Q: What does r2SCAN give for GeGa4Te7 in P-3m1?
A: The density of states within about 0.4 eV of the Fermi level is 0.394 states/eV per atom.

Task: estimate the LDA result for magnetite (Fe<sub>3</sub>O<sub>4</sub>).
Answer: density of states within about 0.4 eV of the Fermi level 0.464 states/eV per atom, spin polarisation near the Fermi level -78.43 % and largest spin moment on one atom 3.694 μB
When Fe3O4 (Fd-3m) is measured, the ordered moment is 3.6 μB (single crystal, for Fe, 298 K, B (octahedral) site, possibly 1.2% Ti, room temperature uncertain).

Q: What does SCAN give for intermetallic Ni<sub>2</sub>HgSn in No. 187?
A: The density of states within about 0.4 eV of the Fermi level is 0.569 states/eV per atom.

Q: What does PBE+D3(BJ) give for MoTaS<sub>2</sub>Se<sub>2</sub> in No. 156 (under biaxial strain of +3% in the (0001) plane) (remark: doubtful: the average over energy may be far from the value at the Fermi level itself, and can even change the other way)?
A: The density of states within about 0.4 eV of the Fermi level is 0.376 states/eV per atom.

Task: estimate the r2SCAN result for Hf5ZrN6 in P-6m2.
Answer: density of states within about 0.4 eV of the Fermi level 0.233 states/eV per atom

Q: What does rVV10 give for Sn<sub>7</sub>Si<sub>5</sub> (tin silicide) in No. 156 (remark: doubtful: the k-mesh, or the interpolation on it, may be too coarse)?
A: The density of states within about 0.4 eV of the Fermi level is 0.196 states/eV per atom.

Task: estimate the PBE result for CoNi3Si8 in R-3m (+1% biaxial strain in the (0001) plane).
Answer: density of states within about 0.4 eV of the Fermi level 0.240 states/eV per atom, energy relative to the unstrained cell 2.289 meV/atom and mean in-plane stress, positive in tension 2.899 GPa

Q: What does RPBE give for HfZr<sub>2</sub>NbO<sub>8</sub> (hafnium zirconium niobium oxide) in No. 10 (remark: doubtful)?
A: The density of states within about 0.4 eV of the Fermi level is 0.332 states/eV per atom.

Task: estimate the PBEsol result for HfZr2N3 in P-3m1 (on the lattice of HfTi2N3).
Answer: density of states within about 0.4 eV of the Fermi level 0.248 states/eV per atom

Task: estimate the PBEsol result for Re<sub>4</sub>As<sub>6</sub>S<sub>3</sub> in No. 160 (+2% uniaxial deformation along [11-20], cell otherwise fixed) (remark: doubtful).
Answer: density of states within about 0.4 eV of the Fermi level 0.110 states/eV per atom

Task: estimate the revPBE+D3(BJ) result for Ga5SbP4As2 in Cm (on the lattice of Ga5AlP4As2).
Answer: density of states within about 0.4 eV of the Fermi level 0.188 states/eV per atom

Task: estimate the r2SCAN result for HfMo<sub>2</sub>N<sub>3</sub> (hafnium molybdenum nitride) in No. 194 (under biaxial strain of +2% in the (11-20) plane).
Answer: density of states within about 0.4 eV of the Fermi level 0.341 states/eV per atom, energy relative to the unstrained cell 17.37 meV/atom and mean in-plane stress, positive in tension 13.28 GPa

Task: estimate the PBE+D3(BJ) result for TaZrSe4 in P-3m1 (on the lattice of TaMoSe4).
Answer: density of states within about 0.4 eV of the Fermi level 0.612 states/eV per atom

Q: What does AM05 give for Pb2HfNbO6 in Fm-3m?
A: The density of states within about 0.4 eV of the Fermi level is 0.386 states/eV per atom.

Task: estimate the LDA result for intermetallic Co<sub>3</sub>Ni<sub>4</sub>Sn<sub>4</sub> in No. 156.
Answer: density of states within about 0.4 eV of the Fermi level 0.928 states/eV per atom and largest spin moment on one atom 0.000 μB

Q: What does r2SCAN give for TaSi5C3Ge3 in Cm?
A: The density of states within about 0.4 eV of the Fermi level is 0.283 states/eV per atom.